First-principles data

Cd2Zn4SeS5 (space group P1), +3% uniaxial strain along [001] | DD-RSH-CAM | theoretical band gap: 3.1 eV
BeZnSi2Sb3P (space group P1) | optB86b-vdW | theoretical band gap: 0.7 eV
CaCdZn2S4 (space group Amm2), ε = +1.5% along [100], all other strain components zero | TASK | theoretical band gap: 3.2 eV
Y3Co2Zn (space group P4/mmm) | DFT-LDA | theoretical band gap: 0.0 eV